First-principles data

1. BaPdS2 (Cmcm): r2SCAN+rVV10 shear modulus G 22.2 GPa, Young modulus 57.9 GPa
2. Pd2Cu2Au5In3 (P4/mmm): r2SCAN shear modulus G 22 GPa, Young modulus 63 GPa
3. P8Cl (C2/m): r2SCAN+rVV10 shear modulus G 20 GPa, Young modulus 49.1 GPa
4. Ni2PtAl3 (P-3m1): r2SCAN shear modulus G 59.7 GPa, Young modulus 162 GPa
5. K3B6O10Br (R3m): r2SCAN shear modulus G 37 GPa, Young modulus 92 GPa
6. GdIrAgH6 (F-43m): r2SCAN shear modulus G 16 GPa, Young modulus 44 GPa
7. half-Heusler MnIrSb: r2SCAN shear modulus G 47 GPa, Young modulus 127 GPa
8. SrMn2Si2 (I4/mmm): r2SCAN shear modulus G 60 GPa, Young modulus 140 GPa
9. Rb2O (P-3m1): r2SCAN+rVV10 shear modulus G 5.1 GPa, Young modulus 13.2 GPa
10. Rb2NiF6 (P-3m1): r2SCAN shear modulus G 14 GPa, Young modulus 37 GPa
11. Li2SrCaBi2 (P-3m1): r2SCAN shear modulus G 27 GPa, Young modulus 63.8 GPa
12. CaIr4B4 (P42/n): PBE shear modulus G 68 GPa, Young modulus 185 GPa
13. LiSc2Be3Si3 (P63/mcm): r2SCAN shear modulus G 64 GPa, Young modulus 152 GPa
14. LaPdZn4Ge2 (P4/mmm): r2SCAN shear modulus G 31 GPa, Young modulus 83 GPa
15. EuIr2Ga2 (I4/mmm): r2SCAN shear modulus G 52 GPa, Young modulus 136 GPa
16. TiNbSe2 (P-3m1): r2SCAN shear modulus G 84 GPa, Young modulus 210 GPa